{"formula": "tetragonal AgTiZr", "sg": "P4/mmm", "xc": "r2SCAN-L", "formation enthalpy [eV per atom]": 0.0}
{"formula": "Y2Mn3FeAl4C2", "sg": "Fmmm", "xc": "PET-OMat-S (machine-learned potential)", "formation enthalpy [eV per atom]": -0.4}
{"formula": "tetragonal OsRh2Ta", "sg": "P4/mmm", "xc": "r2SCAN meta-GGA", "formation enthalpy [eV per atom]": -0.5}
{"formula": "SrCO3", "sg": "C2/m", "measured": "SrCO3 (Pnma): formation enthalpy = -1218.4 kJ/mol (298 K)", "xc": "vdW-DF-cx", "remark": "doubtful: it includes the strain energy of another functional's geometry", "formation enthalpy [eV per atom]": -2.4}
{"formula": "MgScCu2", "sg": "Fm-3m", "xc": "GGA-PBEsol", "formation enthalpy [eV per atom]": -0.2}
{"formula": "triclinic BrCl5LuRb3", "sg": "P1", "xc": "r2SCAN meta-GGA", "formation enthalpy [eV per atom]": -2.4}
{"formula": "CaZnSiTe4", "sg": "I-4", "xc": "AM05", "formation enthalpy [eV per atom]": -0.5}
{"formula": "rhombohedral SiP (silicon monophosphide)", "sg": "R-3m", "measured": "SiP (Cmc21): formation enthalpy = -15 kcal/mol, or -0.325 eV/atom", "xc": "DFT-LDA", "formation enthalpy [eV per atom]": -0.1}